First-principles data

Task: estimate the DFT (r2SCAN) result for interstitial Pd in alpha-quartz GeO2 [P3121] (in the lowest form on its migration path) (remark: a rival form or path lies close; not checked against measurements).
Answer: relaxation volume in charge state 0 20.4 Å3